Computed values

Al2Ca (Fd-3m), Al lattice sites left vacant at random, 5.9 per 100 lattice sites, or 9% of the Al sites
functional: DFT-PBEsol
d_min(Ca–Ca): 3.36 Å
d_min(Ca–Al): 3.23 Å
d_min(Al–Al): 2.73 Å

amorphous CaSi2 (a-CaSi2), melt-quenched
functional: DFT-PBEsol
remark: a learned potential made the glass
closest Ca···Ca contact: 3.27 Å
closest Ca···Si contact: 2.79 Å
closest Si···Si contact: 2.29 Å

Al4Ca (I4/mmm), randomly placed Al vacancies, 6.0 per 100 lattice sites, or 8% of the Al sites
functional: DFT-PBEsol
remark: the lattice partly rebuilt itself on relaxing; a cell changed shape, which a film might not allow
d_min(Ca–Ca): 3.88 Å
d_min(Ca–Al): 3.04 Å
d_min(Al–Al): 2.50 Å